{"compound": "single-silanol-terminated (101) surface of α-cristobalite SiO₂ with a hydroxyl density of 4.9 nm⁻²", "system": "etch step (*O)3SiF + HF(g) + H2O(g) → (*O)2SiF2 + *OH + H2O(g) (HF breaking the Si-O back bond, with H2O as the proton's relay; biaxially strained by -2%), periodic slab with a lateral area of 1.57 nm²", "method": "HSE06-D3(BJ)//r2SCAN+rVV10 with a ωB97M-V cluster correction", "remark": "not checked against measurements; a better way to the gas may need less", "desorption energy E_des of the volatile product [eV]": 0.68}
{"compound": "(0001) face of beta-Si₃N₄ carrying 6.0 NH₂ and 6.0 NH groups per square nanometer", "system": "etch step (*N)2(*NH)Si(OH) + H2O(g) + H2O(g) → (*N)(*NH)Si(OH)2 + *NH + H2O(g) (H2O breaking the Si-N back bond (to *N), with a second H2O as the proton's relay), periodic slab with a lateral area of 1.50 nm²", "method": "HSE06-D3(BJ)//r2SCAN+rVV10", "remark": "not checked against measurements; a better way to the gas may need less", "desorption energy E_des of the volatile product [eV]": 0.31}